{"compound": "GeC3Si4O16", "space_group": "C2", "method": "r2SCAN", "energy of mixing from GeSiO4 and CSiO4 in the C2221 structure [meV/atom]": 15.85}